[MACE-MPA-0 (machine-learned potential)] hexagonal Fe3Sn, +1.2% equibiaxial strain in (0001): energy relative to the unstrained cell = 2.075 meV/atom, mean in-plane stress, positive in tension = 1.886 GPa
[SevenNet-0 (machine-learned potential)] RbK2ReO4 (I-4, No. 82), +1.6% equibiaxial strain in (001): energy relative to the unstrained cell = 1.420 meV/atom, mean in-plane stress, positive in tension = 0.603 GPa
[PBEsol] RbK3Na4S4 (I4mm, No. 107), applied [100]–[001] shear of +5.4%: energy relative to the unstrained cell = 2.886 meV/atom, shear stress = 0.666 GPa
[PET-OMAD-S (machine-learned potential)] InAl4Sb5 (Imm2, No. 44), +3% equibiaxial strain in (001): energy relative to the unstrained cell = 11.49 meV/atom, mean in-plane stress, positive in tension = 1.921 GPa
[SevenNet-0 (machine-learned potential)] tantalum pentoxide (Cmmm, No. 65), +2.4% equibiaxial strain in (100): energy relative to the unstrained cell = 22.34 meV/atom, mean in-plane stress, positive in tension = 10.10 GPa
[PBEsol] Al3AsSb2 (I-4m2, No. 119), -1.2% equibiaxial strain in (001): energy relative to the unstrained cell = 2.211 meV/atom, mean in-plane stress, positive in tension = -1.100 GPa
[rVV10] alpha-lead(II) oxide (P4/nmm, No. 129), +1.5% equibiaxial strain in (110): energy relative to the unstrained cell = 2.476 meV/atom, mean in-plane stress, positive in tension = 1.233 GPa
[r2SCAN+D3(BJ)] Ag5Sn (P-62m, No. 189), -2% equibiaxial strain in (0001) (remark: doubtful): energy relative to the unstrained cell = 9.359 meV/atom
[rev-vdW-DF2] ZnGa2STe2Se (P1, No. 1), +0.8% equibiaxial strain in (100): energy relative to the unstrained cell = 0.637 meV/atom, mean in-plane stress, positive in tension = 0.530 GPa
[PET-OMAD-S (machine-learned potential)] lithium peroxide (P-62m, No. 189), +1% [1-100] uniaxial strain: energy relative to the unstrained cell = 0.350 meV/atom, uniaxial stress, positive in tension = 1.395 GPa
[MACE-MPA-0 (machine-learned potential)] L12 Ni3In, +1% [110] uniaxial strain: energy relative to the unstrained cell = 0.752 meV/atom, uniaxial stress, positive in tension = 1.800 GPa
[PBEsol] cesium hexachloroantimonate (R-3, No. 148), +2.4% equibiaxial strain in (0001): energy relative to the unstrained cell = 1.252 meV/atom, mean in-plane stress, positive in tension = 0.254 GPa
[PET-MAD-S 1.6 (machine-learned potential)] magnesium cyanamide (R-3m, No. 166), -2% [11-20] uniaxial strain: energy relative to the unstrained cell = 1.713 meV/atom, uniaxial stress, positive in tension = -2.623 GPa
[HSE06] In2Ga3As2Sb3 (R3m), -0.5% biaxial strain in the (10-10) plane: energy relative to the unstrained cell = 0.514 meV/atom, mean in-plane stress, positive in tension = -0.612 GPa
[SevenNet-0 (machine-learned potential)] CuHg2InSe4 (I-4, No. 82), +1% equibiaxial strain in (001): energy relative to the unstrained cell = 0.632 meV/atom, mean in-plane stress, positive in tension = 0.355 GPa
[rigid-ion Morse (force field)] MgZnO2 (Pmmn, No. 59), +1.5% equibiaxial strain in (100): energy relative to the unstrained cell = 4.563 meV/atom, mean in-plane stress, positive in tension = 5.134 GPa
[MEAM (force field)] L10 VPt, +3% equibiaxial strain in (100): energy relative to the unstrained cell = 39.46 meV/atom, mean in-plane stress, positive in tension = 13.07 GPa
[WC] ZnHgTe2 (P3m1), +1.5% biaxial strain in the (11-20) plane: energy relative to the unstrained cell = 3.278 meV/atom, mean in-plane stress, positive in tension = 1.037 GPa
[PBEsol] Tl3VSe4 (I-43m, No. 217), +3% equibiaxial strain in (111): energy relative to the unstrained cell = 4.013 meV/atom, mean in-plane stress, positive in tension = 0.813 GPa
[PBEsol] Cu2SiS3 (Cmc21), +1.5% biaxial strain in the (010) plane: energy relative to the unstrained cell = 3.917 meV/atom, mean in-plane stress, positive in tension = 2.430 GPa
[PET-OMAD-S+D3(BJ) (machine-learned potential)] beta-arsenic telluride, +0.8% equibiaxial strain in (0001): energy relative to the unstrained cell = 0.631 meV/atom, mean in-plane stress, positive in tension = 0.453 GPa
[r²SCAN] orthorhombic zinc germanium nitride, -2% [100] uniaxial strain: energy relative to the unstrained cell = 3.914 meV/atom, uniaxial stress, positive in tension = -5.483 GPa
[LDA] GeSi2 (I41/amd, No. 141), +1.6% equibiaxial strain in (001): energy relative to the unstrained cell = 5.096 meV/atom, mean in-plane stress, positive in tension = 2.457 GPa
[r²SCAN] tungsten trioxide (P21/c, No. 14), applied [001]–[010] shear of +3.6%: energy relative to the unstrained cell = 2.791 meV/atom, shear stress = 1.798 GPa